Computed values

α-cristobalite SiO2(101) with 4.9 single silanols per nm², etch step (*O)3Si(OH) + HCl(g) → (*O)3SiCl + H2O(g) (HCl replacing OH), 1.63 nm² cell; RPBE//r2SCAN+rVV10 (remark: r2SCAN+rVV10 missed its lab check on barriers); activation barrier (from the adsorbed state): 1.28 eV; transition-state energy (relative to the separated reactants): 1.14 eV; reverse barrier (from the adsorbed products): 1.04 eV; overall barrier (largest rise from any state to a later one, desorption included): 1.28 eV
otherwise H-terminated Si(001)-(2×1) with nonrebonded SB steps, reaction CH3* + H* → CH4(g) (recombinative desorption) at two neighbouring atoms of a step's edge (Si-CH3 and Si-H), slab model with a 4.73 nm² lateral cell; HSE06-D3(BJ)//r2SCAN+rVV10 with a CCSD(T) cluster correction (remark: r2SCAN+rVV10 missed its lab check on barriers; a spin crossing wasn't calculated; a state with two lone dangling bonds may have a lower, spin-polarized form); activation barrier: 3.28 eV